DFT results

2H-aluminium nitride, complex of a H interstitial defect and a Ge-for-Al substitution, charge +1, spin 1/2, about Cs symmetry, nucleus: Al with 4 N at 1.88 to 1.90 Å, 3.96 Å from the atom with the most spin by r2SCAN on HSE06 geometries (remark: this charge is never the stable one) -> e²qQ/h of ²⁷Al 1.89 MHz, local spin population from Voronoi analysis 0.013 electrons
theta-aluminum(III) oxide in No. 12, complex of an O vacancy and a Mg-for-Al substitution, charge 0, spin 1/2, on the O site with 3 Al at a mean 1.83 Å and the Al site with 6 O at a mean 1.93 Å, about C1 symmetry, nucleus: Al with 3 O at 1.74 to 1.78 Å, with the most spin by r2SCAN on HSE06 geometries (remark: this charge is never the stable one) -> e²qQ/h of ²⁷Al 7.60 MHz, local spin population from Voronoi analysis 0.455 electrons